Hg3STe2 (Cm, no. 8) by mBEEF → computed band-gap energy 0.0 eV
CdIn4As4Se (R3m) by HSE06 → formation energy per atom -0.4 eV/atom